Simulation summary

According to DFT-r2SCAN, Tb2Ni6InAl9 (P6/mmm) has a phonon-limited resistivity at 300 K along the best direction of 7.66 μΩ cm, a ratio of the highest to the lowest resistivity by direction of 3.09, a phonon-limited resistivity at 77 K by Ziman's formula in r2SCAN of 1.76 μΩ cm, a rise of the phonon-limited resistivity with temperature at 300 K in r2SCAN of 0.383 % per K, a Drude lifetime of the electrons at 300 K in r2SCAN of 19.8 fs and a plasma energy in r2SCAN of 4.21 eV. At the DFT-r2SCAN level, ZnSc8Ti9N18 (C2/m) shows a bulk modulus of 253 GPa. According to Meep, on r2SCAN with the gap of HSE06, alpha-MnS (Fm-3m) has a wire-grid extinction ratio at 193 nm of 34.1 dB and a wire-grid transmittance at 193 nm of 26 %. According to DFT-r2SCAN, ZnAl2SiN4 (Pmn21) has a formation energy of -1.31 eV per atom. At the DFT-r2SCAN level, Cr3Mn2Cu2Al3Si8 (P4/mmm) shows a formation energy of -0.27 eV per atom. According to r2SCAN+DMFT at 600 K with a fixed double counting, TaCo3 (P63/mmc) (double counting: fixed, bands: r2scan, kelvin: 600) (remark: with mostly assumed scattering) has a paramagnet's electronic thermal conductivity at 600 K by DMFT of 33.7 W/(m K). At the DFT-r2SCAN level, WAlB (Cmcm) shows a volume of 11.5 Å³ per atom. At the DFT-HSE06 level, K2AgAlAs2 (Ibam) shows a formation energy of -0.54 eV per atom.